compound  functional  remark  defect segregation energy, E<sub>seg</sub>, from the NiSi bulk to the boundary (negative for attraction) [eV]
diffusion of the Si vacancy along the (011) twin boundary in MnP-type NiSi  RPBE  not checked against measurements  -0.24